DFT results

## cubic NO2 (space group No. 204), external pressure of 1 GPa
HSE06+D3 results
theoretical bandgap: 4.55 eV